DFT results

With GGA-PBE, we obtain for germanium on the arsenic site (GeAs) (site 1 of 3) in Nb₆As₅P (#5) (1 in 15) a calculated energy separation between the highest filled and lowest empty states of 0.000 eV. With GGA-PBE, we obtain for In substituting for Pb (next to 6 S) in Pb3S2Se (P-3m1) (1 in 12) a calculated energy separation between the highest filled and lowest empty states of 0.000 eV. Calculations on a neutral O vacancy (site 2 of 2) in ZnSb2O6 (P42/mnm) (36-atom cell) with WC yield a calculated energy separation between the highest filled and lowest empty states of 0.134 eV. With PBE+D3, we obtain for a neutral Rb-on-K antisite in KRbAu2 (Fm-3m) (32-atom cell) a calculated energy separation between the highest filled and lowest empty states of 0.000 eV. Calculations on copper on the germanium site (CuGe) (next to 3 S) in Ge₃SSeTe (#156) (1 in 12) with LDA yield a calculated energy separation between the highest filled and lowest empty states of 0.000 eV. With PBE0, we obtain for Ca substituting for Y in CsY2CAs (P4mm) (under +1% of biaxial strain in the (001) plane (on the ordered crystal's own axes), 8.33% Ca) a calculated energy separation between the highest filled and lowest empty states of 1.060 eV, a total spin moment m_s of the cell of 1 Bohr magnetons and a maximum local spin moment of 0.111 Bohr magnetons. With HSE06@PBE, we obtain for phosphorus on the oxygen site (PO) (site 1 of 2) in yttrium indate (#155) (1 in 18) a calculated energy separation between the highest filled and lowest empty states of 1.043 eV, a total spin moment m_s of the cell of 0.996 Bohr magnetons and a maximum local spin moment of 0.273 Bohr magnetons. With GGA-PBEsol, we obtain for In₂GaN₃ (#156) a calculated energy separation between the highest filled and lowest empty states of 0.000 eV. Calculations on chlorine on the selenium site (ClSe) (6-fold site) in α-bismuth triselenide (8.33% Cl) with LDA yield a calculated energy separation between the highest filled and lowest empty states of 0.000 eV. Calculations on aluminum on the cadmium site (Al_Cd) in CdZnNbVO₇ (#1) (1 in 4) with B3LYP yield a calculated energy separation between the highest filled and lowest empty states of 2.546 eV, a total spin moment m_s of the cell of 1 Bohr magnetons and a maximum local spin moment of 0.701 Bohr magnetons. With HSEsol, we obtain for the neutral rhodium vacancy (VRh) in alpha-rhodium sesquioxide (40-atom cell) a calculated energy separation between the highest filled and lowest empty states of 1.073 eV, a total spin moment m_s of the cell of 3 Bohr magnetons and a maximum local spin moment of 0.357 Bohr magnetons. With HSE06+D3(BJ), we obtain for a neutral Bi vacancy in Na3BiO4 (P2/c) (32-atom cell) a calculated energy separation between the highest filled and lowest empty states of 0.206 eV, a total spin moment m_s of the cell of 5 Bohr magnetons and a maximum local spin moment of 0.769 Bohr magnetons.